Calculated properties

formula & space group & case & theory & result \\
\hline
Al2WN4 & R-3 & temperature: 300 & r²SCAN & maximum directional lattice thermal conductivity at room temperature from the Boltzmann transport equation with r2SCAN 48.58 W/m·K; isotope-pure κ_ph at room temperature, averaged over directions (BTE, r2SCAN) 34.38 W/m·K; four-phonon scattering fraction for heat-carrying modes at room temperature from the Boltzmann transport equation with r2SCAN 2.4 %; cutoff MFP giving half of the total lattice thermal conductivity at room temperature by the BTE with the r2SCAN meta-GGA 325.8 nm; lattice contribution to the thermal conductivity along a at room temperature (Boltzmann transport, r2SCAN functional) 26.39 W/m·K; κ_L along b at room temperature (r2SCAN, phonon BTE) 26.39 W/m·K \\
LaCd2ZnP3 & Cmcm & temperature: 300 & r²SCAN+rVV10 & maximum directional lattice thermal conductivity at room temperature from the Boltzmann transport equation with r2SCAN 7.29 W/m·K; isotope-pure κ_ph at room temperature, averaged over directions (BTE, r2SCAN) 5.37 W/m·K; four-phonon scattering fraction for heat-carrying modes at room temperature from the Boltzmann transport equation with r2SCAN 8.0 %; cutoff MFP giving half of the total lattice thermal conductivity at room temperature by the BTE with the r2SCAN meta-GGA 27.7 nm; lattice contribution to the thermal conductivity along a at room temperature (Boltzmann transport, r2SCAN functional) 7.29 W/m·K; κ_L along b at room temperature (r2SCAN, phonon BTE) 6.87 W/m·K \\
Zn2AuGaTe4 & I-42m & temperature: 300 & r²SCAN+rVV10 & maximum directional lattice thermal conductivity at room temperature from the Boltzmann transport equation with r2SCAN 1.71 W/m·K; isotope-pure κ_ph at room temperature, averaged over directions (BTE, r2SCAN) 1.62 W/m·K; four-phonon scattering fraction for heat-carrying modes at room temperature from the Boltzmann transport equation with r2SCAN 27.4 %; cutoff MFP giving half of the total lattice thermal conductivity at room temperature by the BTE with the r2SCAN meta-GGA 21.4 nm; lattice contribution to the thermal conductivity along a at room temperature (Boltzmann transport, r2SCAN functional) 1.71 W/m·K; κ_L along b at room temperature (r2SCAN, phonon BTE) 1.71 W/m·K \\
Cu2CdGeTe2S2 & C2 & - & r²SCAN & maximum directional lattice thermal conductivity at room temperature from the Boltzmann transport equation with r2SCAN 3.84 W/m·K \\
ZnBe31O32 & I-4m2 & temperature: 300 & r²SCAN & maximum directional lattice thermal conductivity at room temperature from the Boltzmann transport equation with r2SCAN 110.44 W/m·K; isotope-pure κ_ph at room temperature, averaged over directions (BTE, r2SCAN) 90.55 W/m·K; four-phonon scattering fraction for heat-carrying modes at room temperature from the Boltzmann transport equation with r2SCAN 3.2 %; cutoff MFP giving half of the total lattice thermal conductivity at room temperature by the BTE with the r2SCAN meta-GGA 63.0 nm; lattice contribution to the thermal conductivity along a at room temperature (Boltzmann transport, r2SCAN functional) 76.89 W/m·K; κ_L along b at room temperature (r2SCAN, phonon BTE) 76.89 W/m·K \\
RaNiO3 & P63/mmc & temperature: 300 & r²SCAN & maximum directional lattice thermal conductivity at room temperature from the Boltzmann transport equation with r2SCAN 58.79 W/m·K; isotope-pure κ_ph at room temperature, averaged over directions (BTE, r2SCAN) 23.45 W/m·K; four-phonon scattering fraction for heat-carrying modes at room temperature from the Boltzmann transport equation with r2SCAN 11.9 %; cutoff MFP giving half of the total lattice thermal conductivity at room temperature by the BTE with the r2SCAN meta-GGA 41.3 nm; lattice contribution to the thermal conductivity along a at room temperature (Boltzmann transport, r2SCAN functional) 3.37 W/m·K; κ_L along b at room temperature (r2SCAN, phonon BTE) 3.37 W/m·K \\
Be8GeSi2As2Se7 & Pmm2 & - & r²SCAN & maximum directional lattice thermal conductivity at room temperature from the Boltzmann transport equation with r2SCAN 62.29 W/m·K; relative increase in r²SCAN κ_lat at room temperature on removing phonon-isotope scattering 39.1 % \\
NaCoGe2O6 & C2/m & temperature: 300 & r²SCAN & maximum directional lattice thermal conductivity at room temperature from the Boltzmann transport equation with r2SCAN 13.78 W/m·K; isotope-pure κ_ph at room temperature, averaged over directions (BTE, r2SCAN) 8.96 W/m·K; four-phonon scattering fraction for heat-carrying modes at room temperature from the Boltzmann transport equation with r2SCAN 20.1 %; cutoff MFP giving half of the total lattice thermal conductivity at room temperature by the BTE with the r2SCAN meta-GGA 13.0 nm; lattice contribution to the thermal conductivity along a at room temperature (Boltzmann transport, r2SCAN functional) 13.78 W/m·K; κ_L along b at room temperature (r2SCAN, phonon BTE) 11.17 W/m·K \\
MgZn2O3 & Cmc2_1 & - & r²SCAN & maximum directional lattice thermal conductivity at room temperature from the Boltzmann transport equation with r2SCAN 29.87 W/m·K \\
PdPo7O16 & P1 & - & r²SCAN & maximum directional lattice thermal conductivity at room temperature from the Boltzmann transport equation with r2SCAN 1.93 W/m·K \\
BeAl2SiO6 & P-1 & temperature: 300 & r²SCAN & maximum directional lattice thermal conductivity at room temperature from the Boltzmann transport equation with r2SCAN 34.13 W/m·K; isotope-pure κ_ph at room temperature, averaged over directions (BTE, r2SCAN) 30.50 W/m·K; four-phonon scattering fraction for heat-carrying modes at room temperature from the Boltzmann transport equation with r2SCAN 2.6 %; cutoff MFP giving half of the total lattice thermal conductivity at room temperature by the BTE with the r2SCAN meta-GGA 80.9 nm; lattice contribution to the thermal conductivity along a at room temperature (Boltzmann transport, r2SCAN functional) 25.17 W/m·K; κ_L along b at room temperature (r2SCAN, phonon BTE) 33.60 W/m·K \\
Y3O4Br & Cmcm & temperature: 300 & r²SCAN & maximum directional lattice thermal conductivity at room temperature from the Boltzmann transport equation with r2SCAN 7.49 W/m·K; isotope-pure κ_ph at room temperature, averaged over directions (BTE, r2SCAN) 5.94 W/m·K; four-phonon scattering fraction for heat-carrying modes at room temperature from the Boltzmann transport equation with r2SCAN 6.0 %; cutoff MFP giving half of the total lattice thermal conductivity at room temperature by the BTE with the r2SCAN meta-GGA 34.4 nm; lattice contribution to the thermal conductivity along a at room temperature (Boltzmann transport, r2SCAN functional) 7.49 W/m·K; κ_L along b at room temperature (r2SCAN, phonon BTE) 5.07 W/m·K \\